| compound | space group | functional | fixed-lattice temperature coefficient of the bandgap dE_g/dT around 300 K using r2SCAN phonons [meV/K] |
|---|---|---|---|
| Zn2CaP2 | P-3m1 | r²SCAN | -0.181 |
| KMgBi | P4/nmm | r²SCAN | -0.269 |